First-principles data

crystal & space group & case & method & remark & A_iso(²⁵Mg) [MHz] & anisotropic ²⁵Mg hyperfine coupling constant b (A∥ = a + 2b) [MHz] \\
\hline
MgO & Fm-3m & Ga on Mg's site next to Ga on Mg's site, charge -1, spin 1/2, about C2h symmetry, nucleus: Mg with 6 O at 2.07 to 2.12 Å, 4.23 Å from the atom with the most spin, mean of 2 alike & r2SCAN on HSE06 geometries & this charge is never the stable one; the isotropic part lacks core polarization & -2.36 & -0.19 \\
beta-Ga2O3 & C2/m, no. 12 & complex of a Mg substitutional on Ga and a F substitutional on O, charge +1, spin 1/2, on the O site with 3 Ga at a mean 1.91 Å and the Ga site with 6 O at a mean 2.00 Å, about C1 symmetry, nucleus: Mg with 5 O at 1.96 to 2.13 Å and 1 F at 2.11 Å, part of the defect, 2.13 Å from the atom with the most spin & DD-PBE0 on HSE06 geometries & the isotropic part lacks core polarization & 2.17 & -0.30 \\